Simulation summary

formula & symmetry & theory & density [g/cc] & formation energy with respect to competing phases [meV atom⁻¹] & cohesive energy E$_{c}$ [eV per atom] & DOS at the Fermi level [per eV per atom] \\
\hline
CuLi$_{2}$P$_{2}$ & I$\bar{4}$m2, #119 & r2SCAN & 3.22 & 55 & 3.27 & 0.19 \\